Calculated properties

crystal & symmetry & system & functional & remark & principal ⁶⁹Ga hyperfine value (smallest in size) [MHz] & principal ⁶⁹Ga hyperfine value (middle in size) [MHz] & principal ⁶⁹Ga hyperfine value (largest in size) [MHz] \\
\hline
wurtzite GaN & P63mc & Sc on Ga's site next to a vacancy of Ga, charge 0, spin 3/2, about Cs symmetry, nucleus: Ga with 4 N at 1.93 to 1.95 Å, 1.93 Å from the atom with the most spin, mean of 2 alike & HSE & the isotropic part lacks core polarization & -32.9 & -33.4 & -33.9 \\
zinc-blende GaAs & F-43m & O on As's site next to Si on As's site, charge -1, spin 1/2, about C1 symmetry, nucleus: Ga with 4 As at 2.45 to 2.46 Å, 4.05 Å from the atom with the most spin, the higher in isotropic coupling's size of 2 such & HSE & this charge is never the stable one; the isotropic part lacks core polarization & 137 & 139 & 156 \\
3C-gallium monophosphide & - & oxygen-tellurium pair (OP–TeP), charge +1, spin 1/2, about C1 symmetry, nucleus: Ga with 4 P at 2.36 Å, 3.87 Å from the atom with the most spin, the lower in isotropic coupling's size of 2 such & HSE & this charge is never the stable one; the isotropic part lacks core polarization & 102 & 103 & 118 \\
monoclinic gallium sesquioxide & - & aluminum-zinc pair (AlGa–ZnGa), charge +1, spin 1, on the Ga site with 4 O at a mean 1.84 Å and the Ga site with 6 O at a mean 2.00 Å, about C1 symmetry, nucleus: Ga with 4 O at 1.81 to 1.91 Å, 4.82 Å from the atom with the most spin & HSE & the isotropic part lacks core polarization & -30.4 & -31.3 & -32.0 \\
wurtzite AlN & P63mc & Ga on Al's site next to a vacancy of N, charge +2, spin 1/2, about Cs symmetry, nucleus: Ga with 3 N at 1.89 to 1.90 Å, part of the defect and with the most spin & HSE & the isotropic part lacks core polarization & 116 & 116 & 236 \\
alpha-Al2O3 & R-3c & Ga on Al's site next to Ga on Al's site, charge -1, spin 1/2, about C1 symmetry, nucleus: Ga with 4 O at 1.98 to 2.27 Å, part of the defect and with the most spin & HSE & this charge is never the stable one; the isotropic part lacks core polarization & 9017 & 9018 & 9029 \\